DFT results

| crystal | symmetry | system | functional | remark | result |
|---|---|---|---|---|---|
| Sr3HfTi2O9 | P4/mmm | +1.6% biaxial strain in the (110) plane, other dimensions held | r2SCAN meta-GGA | - | E$_{strain}$ 8.090 meV per atom; average in-plane stress (tensile positive) 6.542 GPa |
| ordered Cd$_{0.25}$Zn$_{0.75}$S | #38 | - | DFT (PBE) | - | cell volume per atom 21.5 Å³ per atom |
| InAlO$_{3}$ | #167 | - | DFT (PBEsol) | - | effective mass of electrons 0.26 m0 |
| RuCo$_{2}$Ni$_{2}$Si$_{10}$ | #160 | -3% uniaxial strain along [1-100] | PET-OMat-S (machine-learned potential) | - | cell volume per atom 13.3 Å³ per atom |
| CeRhIn$_{5}$ | #123 | -1.2% biaxial strain in the (001) plane | DFT (PBE) | - | cell volume per atom 23.7 Å³ per atom |
| PdSeO$_{3}$ | - | two-dimensional crystal, +3% biaxial strain in its plane | r2SCAN meta-GGA | - | electron affinity χ 4.12 eV |
| PdAuSn8 | C222 | - | DFT (PBEsol) | - | B$_{0}$ 58 GPa |
| ordered In$_{0.5}$Ga$_{0.5}$Sb | #156 | +3% uniaxial strain along [1-100] | DFT (PBE) | - | frequency of the lowest Γ-point optical mode (negative values denote imaginary frequencies) 30.50 cm-1 |
| B$_{6}$N$_{5}$P | #8 | - | r2SCAN+D3(BJ)-ATM | - | cell volume per atom 6.8 Å³ per atom |
| CoRu | #129 | - | DFT (PBEsol) | - | theoretical density 11.18 g cm⁻³; avg. NN distance r$_{NN}$ 2.490 Å; length of lattice vector a 2.600 Å; c 7.031 Å; average Ru-site bond length (12 nearest neighbors) 2.599 Å |
| Cd$_{3}$In$_{2}$GeO$_{8}$ | #8 | -1% uniaxial strain along [100] | DFT-LDA | - | effective mass of electrons 0.15 m0 |
| HgIn | R-3m | +2.4% biaxial strain in the (0001) plane | r2SCAN meta-GGA | doubtful: the k-mesh, or the interpolation on it, may be too coarse; without LO-TO splitting | highest phonon wavenumber at q = 0 (without LO–TO splitting) 119 cm-1 |